DFT results

## Ti₃VC₄ (Cmmm), neutral Vac_C
r2SCAN with the RPA's correction results
energy to create a vacancy of the most electronegative constituent (RPA-corrected): 0.11 eV

## MgZrN₂ (I4₁/amd), neutral V_N
r2SCAN with the RPA's correction results
energy to create a vacancy of the most electronegative constituent (RPA-corrected): 3.18 eV

## HoIr (Pm-3m), neutral Ir vacancy
r2SCAN with the RPA's correction results
energy to create a vacancy of the most electronegative constituent (RPA-corrected): 1.39 eV

## SrCa3O4 (Pm-3m), neutral O vacancy
r2SCAN with the RPA's correction results
energy to create a vacancy of the most electronegative constituent (RPA-corrected): 7.14 eV

## tantalum (Im3̄m), neutral V_Ta
r2SCAN with the RPA's correction results
energy to create a vacancy of the most electronegative constituent (RPA-corrected): 3.41 eV

## rock-salt magnesium oxide, neutral V_O
r2SCAN with the RPA's correction results
energy to create a vacancy of the most electronegative constituent (RPA-corrected): 7.53 eV

## molybdenum triboride (R3̄m), neutral V_B
r2SCAN with the RPA's correction results
energy to create a vacancy of the most electronegative constituent (RPA-corrected): 2.15 eV

## Ruddlesden-Popper Sr2TiO4 (I4/mmm), neutral O vacancy
r2SCAN with the RPA's correction results
energy to create a vacancy of the most electronegative constituent (RPA-corrected): 5.58 eV

## Hf4ZrN5 (I4/m), neutral N vacancy
r2SCAN with the RPA's correction results
energy to create a vacancy of the most electronegative constituent (RPA-corrected): 3.20 eV

## CaMgS2 (R-3m), neutral S vacancy
r2SCAN with the RPA's correction results
energy to create a vacancy of the most electronegative constituent (RPA-corrected): 5.26 eV